PW91 run on B₂AsSb (P-4m2), neutral antimony monovacancy, 32-atom cell finished: total spin moment per cell = 0.928 μ_B, largest single-site spin moment (m_max) = 0.066 μ_B
r2SCAN run on B2 FeCo, (110) surface plane, 5.9 Å film finished: net magnetization = 2.35 Bohr magnetons per atom
PBEsol run on rock-salt TiN (Fm-3m), (001) surface, 6.4 Å film finished: DOS near EF (about ±0.2 eV) = 0.393 states/eV per atom
PBE+D3(BJ) run on ordered In₀.₇₅Ga₀.₂₅Se (P3m1) finished: lattice parameter along the a axis = 3.953 Å, lattice parameter c = 16.66 Å